r2SCAN+rVV10 predicts that the (111) surface plane of AlMg₂TeI₅ [Cm] has a surface formation energy of 0.2 J m⁻².

r2SCAN+rVV10 gives the (0001) surface plane of ScAu₃O₆ [P3̄m1] a surface formation energy of 0.3 J m⁻².

r²SCAN gives the (001) surface plane of TlIrHf₄ [P4/mmm] (alternative termination) a surface formation energy of 1.5 J m⁻².

GGA-PBE gives the (111) surface of SrNi2 [Fd-3m] (no spin) a surface formation energy of 0.6 J m⁻².

r²SCAN gives the (110) surface of RaPtSi [P213] a surface formation energy of 0.8 J m⁻².

GGA-PBE predicts that the (0001) surface plane of Au₃La₂BaGe₃ [P3m1] (alternative termination) has a surface formation energy of 0.8 J m⁻².

r²SCAN gives the (213̄0) surface plane of Al₃RuNi₂Sm₃ [P6̄2m] (ISPIN = 1) a surface formation energy of 1.4 J m⁻².

r2SCAN+rVV10 predicts that the (100) surface of ZrRh3B [Pm-3m] has a surface formation energy of 2.5 J m⁻².

r²SCAN gives the (0001) surface plane of Nb₂LiCS₂ [P3̄m1] (alternative termination) a surface formation energy of 1.1 J m⁻².

GGA-PBE predicts that the (100) surface plane of L12 Cu₃Pd has a surface formation energy of 1.5 J m⁻².

r²SCAN gives the (110) surface plane of OsNb₂B₂ [P4/mnc] a surface formation energy of 3.1 J m⁻².

r²SCAN gives the (010) surface plane of Ni₅Pr₄Ba [Cmcm] (ISPIN = 1) a surface formation energy of 0.2 J m⁻².

r2SCAN+rVV10 gives the (101̄3) surface plane of BeBaSi [P6₃/mmc] a surface formation energy of 1.0 J m⁻².

r2SCAN+rVV10 predicts that the (112̄0) surface plane of AlZnAsSe [R3m] has a surface formation energy of 0.8 J m⁻².

r²SCAN gives the (011̄1) surface plane of AlBeScC₂ [P3m1] (remark: may be polar) a surface formation energy of 1.7 J m⁻².

r2SCAN+rVV10 gives the (211) surface plane of AuIrLa₂ [Fm3̄m] a surface formation energy of 1.0 J m⁻².

r²SCAN predicts that the (001) surface plane of PdBaP [P2₁/c] has a surface formation energy of 0.7 J m⁻².

r2SCAN+rVV10 gives the (100) surface of Ca3AuN [Pm-3m] a surface formation energy of 0.8 J m⁻².

r²SCAN predicts that the (112) surface plane of AlPdBa [I4₁md] has a surface formation energy of 0.6 J m⁻².

r2SCAN+rVV10 gives the (100) surface plane of AgLiO₂ [P2₁/c] a surface formation energy of 1.1 J m⁻².

r2SCAN+rVV10 gives the (001) surface plane of Cd₂Cs₂O₃ [C2/m] a surface formation energy of 0.3 J m⁻².

GGA-PBE gives the (211) surface plane of CsCl-type TlLa a surface formation energy of 0.7 J m⁻².

r²SCAN predicts that the (21-30) surface of Mg3Au [P63/mmc] has a surface formation energy of 1.0 J m⁻².

r2SCAN+rVV10 predicts that the (100) surface of ScF3 [Pm-3m] has a surface formation energy of 0.7 J m⁻².